Calculated properties

Task: estimate the DFT-HSE06 result for Sb_Si near the interface of SiO2 with the polar (0001) and (000-1) faces of 4H-SiC (4H-SiC(000-1)/SiO2, C face, interface 2, 1.3 Å inside the SiC, site coordination 4 C) (remark: one site in one model; shallow levels aren't counted; includes a wider rearrangement of the stack).
Answer: stable charge with the Fermi level at the VBM of 4H-SiC 1 e and stable charge with the Fermi level at the CBM of 4H-SiC -1 e